- AuBa₂ [I4/mmm], neutral Ba-site vacancy (VBa), barium-rich, 27 atoms/cell: r2SCAN E_f 1.1 eV
- TiPt3SSe7 [Cm], neutral Se vacancy (site 3 of 7), 24-atom cell, from the pure elements: SevenNet-0+D3(BJ) (machine-learned potential) E_f 1.0 eV
- PtHf₁₀Sb₅ [C2], neutral Sb-on-Hf antisite (SbHf) (15-fold site), relative to the pure elements, supercell of 32 atoms: HSE06 (remark: doubtful: it includes the strain energy of another functional's geometry) E_f 1.7 eV
- Mo₄S₃Se₃Te₂ [Cm], neutral Mo-site vacancy (VMo) (site 1 of 4), relative to the pure elements, supercell of 24 atoms: mBEEF (remark: doubtful: it includes the strain energy of another functional's geometry) E_f 5.3 eV